First-principles data

initially clean, siloxane-terminated α-quartz SiO2(0001) surface after adsorption of 2.8 HBr molecules per nm², 1.44 nm² cell | r²SCAN+rVV10 (remark: a rebuilt layer, which a real surface needn't reach) | mean Bader charge before the modification (lifted surface Si bonded to 1 Br of the added atoms): 3.35 e | mean Bader charge after the modification (lifted surface Si bonded to 1 Br of the added atoms): 3.25 e | mean length of the intact back bonds to O before the modification (lifted surface Si bonded to 1 Br of the added atoms): 1.607 Å | mean length of the intact back bonds to O after the modification (lifted surface Si bonded to 1 Br of the added atoms): 1.613 Å
CH2NH2* → CHNH2* + H* on the Si-terminated tetragonal MoSi2(112) surface | rev-vdW-DF2 (remark: not checked against measurements; the surface itself rearranges) | reaction energy (each species adsorbed separately): 0.31 eV
Fd-3m Si_(1−x)C_x with x = 0.463% (2.3×10²⁰ substitutional C atoms per cm³), periodic array of neutral dopants, at the undoped r2SCAN lattice, site symmetry -43m | r2SCAN (remark: not checked against measurements) | mean nearest-neighbor distance of C: 2.017 Å | displacement of C from the lattice site: 0.00 Å | mean nearest-neighbor distance of the replaced atom in the undoped host: 2.357 Å
gaseous CH2F, name: fluoromethyl radical | CCSD(T)//ωB97X-D3(BJ) (remark: not checked against measurements) | vertical ionization energy: 9.46 eV | anion vertical detachment energy: 0.99 eV
La + W system (two neutral atoms in free space), lowest electronic state found, spin-unrestricted | scalar-relativistic LDA (remark: unlike r2SCAN's) | net number of unpaired spins (2 Å apart): 3
MoO2(C2H4)F adsorbed on Mo(110) | RPBE//rev-vdW-DF2 (remark: the same calculation in rev-vdW-DF2 missed its lab check) | formation energy (against Mo(s), CH4(g), HF(g), H2O(g) and H2(g)): -0.66 eV
gaseous ZrCl3Br, name: bromotrichlorozirconium | r²SCAN-D4//ωB97X-D3(BJ) | vertical ionization energy: 10.77 eV
gaseous GaClBr2, name: dibromochlorogallium | ωB97M-V without VV10//ωB97X-D3(BJ) | dipole moment: 0.36 D
bare Ru(0001) surface, C atom (in C2H5Zn; bonded to 2 H, C and Zn) of the adsorbed product of the step ZnEt2 → ZnEt* + Et*, coverage 0.99 per nm² | RPBE ΔSCF on r²SCAN+rVV10 geometries (remark: its lab check passed, but had no case like this; the product may have lower forms; a charge-transfer final state, so the main line may lie higher) | core-level C 1s binding energy (from the Fermi level, calibrated to one measured line): 283.06 eV
Al(N(CH3)2)2Cp adsorbed on Al/Ir-terminated IrAl(110) | rev-vdW-DF2 | shortest bond from adsorbate Al to surface Ir: 2.50 Å | shortest bond from adsorbate Al to surface Al: 2.65 Å | shortest bond from adsorbate N to surface Ir: 2.26 Å | shortest bond from adsorbate C to surface Ir: 2.19 Å | shortest bond from adsorbate C to surface Al: 2.30 Å | longest Al-N bond length within the adsorbate: 1.96 Å
clean TiN(100), reaction [C5H8O2]H* + RuO4 → [C5H8O2]ORuO2(OH)* at a full inhibitor layer of pivalic acid (bound by tBuCOOH → C5H9O2* + ½ H2; 3.9 per nm²), 1.78 nm² cell | r²SCAN+rVV10 (remark: an unconfirmed saddle; the reference layer relaxed to a lower form) | reacting H-O distance at the transition state: 1.06 Å | reacting C-O distance at the transition state: 2.18 Å | reacting C-H distance at the transition state: 1.61 Å
amorphous indium gallium zinc oxide with an atomic ratio of In:Ga:Zn = 1:2:1, O atom (bonded to 1 In and 2 Ga; 3.50 Å from the defect) at interstitial H (charge -1; as a hydroxyl; nearest metals Zn at 2.5 Å, Zn at 2.5 Å, Zn at 2.5 Å, Ga at 3.2 Å and Ga at 3.2 Å) | HSE06 on r²SCAN geometries (remark: such values missed their lab check; a learned potential made the glass; metals trap two of the electrons, and in HSE06 such forms are almost never as stable as charge +1; includes a lasting rearrangement of the glass) | quadrupole coupling C_Q of ¹⁷O: 6.67 MHz
N2O/C54-TiSi2(001) adsorption system with a bare substrate, coverage 0.64 per nm², intact | r²SCAN+rVV10 (remark: the thin slab distorts; the surface is metastable, as it has a lower form; at best metastable, as a reacted form is lower in r2SCAN+rVV10) | net Bader charge on the adsorbate: -2.56 e | work function change on adsorption: 0.30 eV
a-In-Ga-O (cation ratio In:Ga = 1:5), O atom (bonded to 1 In and 2 Ga at 1.84 to 2.19 Å), defect-free, quenched sample 1 | r²SCAN with semicore states (remark: such values missed their lab check; a learned potential made the glass) | quadrupole coupling C_Q of ¹⁷O: 4.84 MHz
the gas-phase oxidative addition IrCl3 + SiH4 → IrH(SiH3)Cl3 | PW6B95-D3(BJ)//ωB97X-D3(BJ) (remark: the same calculation in ωB97M-V missed its lab check on activation energies; spin-contaminated; a lower saddle may exist; strong spin-orbit coupling is left out) | transition-state enthalpy at 298 K (relative to the separated reactants, singlet path, step 2 of 2): -87.0 kJ/mol
the gas-phase dissociation AsMe2(NHMe) → AsMe2 + NHMe | ωB97M-V//ωB97X-D3(BJ) (remark: not checked against measurements) | bond dissociation energy at 0 K: 2.65 eV